Formula	Symmetry	Theory	HSE06 refractive index	Birefringence at the HSE06 level
TiSrTl₂S₄	P2₁2₁2, no. 18	HSE06, on the structure from r²SCAN+rVV10, of the electrons alone, at long wavelengths	2.491	0.037